When LuAgOSe [P4/nmm, #129] is calculated with MACE-MPA-0 (machine-learned potential), the volume is 18 Å³ per atom.
We ran DFT-r2SCAN on BaBi2S3O3 [Cm] (remark: doubtful: the cell and its end members may not have kept one structure) and found that its energy of mixing from BaBi2O6 and BaBi2S6 in the P-31m structure is -9.699 meV/atom.